With r2SCAN, we obtain for a neutral As-on-In antisite in Mo6InAs (Pm-3) (32-atom cell, from the pure elements) an energy of formation of -0.51 eV. With PBE+D3(BJ), we obtain for a neutral Te-on-Pt antisite (next to 3 Pt and 3 Te) in Pt2Te3 (C2/m) (30-atom cell, Pt-rich) an energy of formation of 1.83 eV.